Computed values

Compound & Symmetry & System & Theory & Result \\
\hline
Mo$_{3}$Si (trimolybdenum silicide) & Pm-3n & Co$_{Mo}$ defect & optB86b-vdW on r²SCAN geometries & magnetic moment of Co 0 μB \\
Ni3Si & Pm-3m & interstitial Co & RPBE on r²SCAN geometries & magnetic moment of Co 0.75 μB \\
RhAl (rhodium aluminide) & Pm-3m & cobalt diffusion by exchange with a vacancy, substituting for Rh, as a complex with a vacant Rh site & RPBE on r²SCAN geometries & magnetic moment of Co (at the transition state) 0 μB \\